## Sr2Cu3InSn4 (P-4m2)
HISS results
D(E) averaged from about 0.4 eV below to about 0.4 eV above E<sub>F</sub>: 0.259 states/eV per atom

## Sn3SiGe4 (Amm2), neutral Ge-on-Si antisite, 32-atom cell
r2SCAN results
D(E) averaged from about 0.4 eV below to about 0.4 eV above E<sub>F</sub>: 0.073 states/eV per atom

## Ag<sub>2</sub>GaAl<sub>6</sub> (C2/m, no. 12), point defect O<sub>i</sub> (q = 0), 27-atom cell
LDA results
remark: doubtful
D(E) averaged from about 0.4 eV below to about 0.4 eV above E<sub>F</sub>: 0.372 states/eV per atom

## HfZr<sub>5</sub>In<sub>6</sub> (Immm, no. 71)
HSE06 results
D(E) averaged from about 0.4 eV below to about 0.4 eV above E<sub>F</sub>: 0.501 states/eV per atom

## NbW<sub>3</sub>Se<sub>6</sub>Te<sub>2</sub> (P3m1, no. 156), point defect W<sub>Te</sub> (q = 0) (site 2 of 2), 36-atom cell
rev-vdW-DF2 results
D(E) averaged from about 0.4 eV below to about 0.4 eV above E<sub>F</sub>: 0.309 states/eV per atom

## Sc<sub>3</sub>Si<sub>5</sub> (P31m, no. 157), point defect H<sub>i</sub> (q = 0), 24-atom cell
r2SCAN results
D(E) averaged from about 0.4 eV below to about 0.4 eV above E<sub>F</sub>: 0.264 states/eV per atom

## Hf<sub>2</sub>PdCu (P4/mmm, no. 123)
r2SCAN results
D(E) averaged from about 0.4 eV below to about 0.4 eV above E<sub>F</sub>: 0.864 states/eV per atom

## Ca<sub>2</sub>Ni<sub>3</sub>GaSi<sub>4</sub> (P-4m2, no. 115), point defect Hf<sub>Ca</sub>, 1 in 8
r2SCAN results
D(E) averaged from about 0.4 eV below to about 0.4 eV above E<sub>F</sub>: 0.352 states/eV per atom

## WSi<sub>4</sub>C<sub>5</sub> (P3m1, no. 156)
GFN1-xTB (tight binding) results
D(E) averaged from about 0.4 eV below to about 0.4 eV above E<sub>F</sub>: 0.156 states/eV per atom

## ZrMo<sub>2</sub>Ga<sub>4</sub> (I4/mmm, no. 139)
vdW-DF-cx results
D(E) averaged from about 0.4 eV below to about 0.4 eV above E<sub>F</sub>: 0.532 states/eV per atom

## Fe<sub>4</sub>NiAl<sub>5</sub> (P4/mmm, no. 123), point defect Au<sub>Ni</sub>, 1 in 4
PBEsol results
D(E) averaged from about 0.4 eV below to about 0.4 eV above E<sub>F</sub>: 0.914 states/eV per atom
spin polarization ratio near the Fermi energy: -44.53 %
largest local magnetic moment (spin contribution): 1.160 Bohr magnetons

## Hf<sub>2</sub>Zr<sub>4</sub>Si<sub>3</sub> (Amm2, no. 38)
TM results
D(E) averaged from about 0.4 eV below to about 0.4 eV above E<sub>F</sub>: 0.665 states/eV per atom
mixing enthalpy with respect to P-62m Hf<sub>2</sub>Si and P-62m Zr<sub>2</sub>Si: -26.82 meV atom⁻¹

## Ba<sub>4</sub>IrRh<sub>3</sub>Sb<sub>4</sub>F<sub>4</sub> (I-42m, no. 121)
PBEsol results
D(E) averaged from about 0.4 eV below to about 0.4 eV above E<sub>F</sub>: 0.491 states/eV per atom
mixing enthalpy with respect to P4/nmm BaRhSbF and P4/nmm BaIrSbF: -0.771 meV atom⁻¹

## Zr<sub>5</sub>TiN<sub>6</sub> (P-6, no. 174)
r2SCAN results
D(E) averaged from about 0.4 eV below to about 0.4 eV above E<sub>F</sub>: 0.515 states/eV per atom
mixing enthalpy with respect to P-62m TiN and P-62m ZrN: 26.70 meV atom⁻¹

## PdCoO<sub>2</sub> delafossite, point defect Bi<sub>Co</sub>, 14.3% Bi
SCAN results
D(E) averaged from about 0.4 eV below to about 0.4 eV above E<sub>F</sub>: 0.332 states/eV per atom

## Mo<sub>3</sub>VS<sub>3</sub>Te<sub>5</sub> (P1, no. 1), point defect Bi<sub>Mo</sub> (site 1 of 3), 1 in 6
optB88-vdW results
D(E) averaged from about 0.4 eV below to about 0.4 eV above E<sub>F</sub>: 0.501 states/eV per atom